Calculated properties

Crystal  Space group  Theory  Remark  Excess enthalpy over a mechanical mixture of I4/mmm NbTiSi and I4/mmm NbTaSi [meV per atom]
Nb$_4$Si$_4$Ta$_3$Ti  C2/m  DFT (PBEsol)  doubtful: the cell and its end members may not have kept one structure  -2.953